Computed values

W₂AlSi₃ [P4mm]
functional: phonons alone in PBEsol, at 300 K
300 K mean free path of conduction electrons: 8.7 nm

SrRh4Si3 [P4/mmm]
functional: phonons alone in r2SCAN, at 300 K
300 K mean free path of conduction electrons: 11.2 nm

TiMoB₂ [Amm2]
functional: phonons alone in r2SCAN, at 300 K
300 K mean free path of conduction electrons: 20.1 nm
phonon-limited electrical resistivity at 300 K: 13.63 μΩ cm

LiPd [P6̄m2]
functional: phonons alone in PBEsol, at 300 K
300 K mean free path of conduction electrons: 32.0 nm

Th3P4-type La₃S₄
functional: phonons alone in PBEsol, at 300 K
300 K mean free path of conduction electrons: 1.2 nm

YAgBi₂ [P4/nmm]
functional: phonons alone in r2SCAN, at 300 K
300 K mean free path of conduction electrons: 10.2 nm

TiWB2 [Amm2]
functional: phonons alone in PBEsol, at 300 K
300 K mean free path of conduction electrons: 18.0 nm

Pd₅Cd₂In [I4/mmm]
functional: phonons alone in PBEsol, at 300 K
300 K mean free path of conduction electrons: 21.0 nm